Computed values

Formula  Symmetry  System  Theory  Remark  Static dielectric constant  measured
tetragonal PbTiO3  P4mm  shear strain of +2.25% between the [001] and [100] directions  DFT (PBEsol)  doubtful: two programs disagree under PBEsol  60.5  unstrained PbTiO3 (P4mm): static permittivity = 200 (ceramic, approximate)
wurtzite CdTe  P6_3mc  -  DFT (r2SCAN)  doubtful  10.4  CdTe (zincblende, F-43m): static permittivity = 10.36 (300 K)